crystal & space group & method & magnetic moment [Bohr magnetons per atom] \\
\hline
CrMnTe2 & P4/mmm, No. 123 & HSE06 & 2.2 \\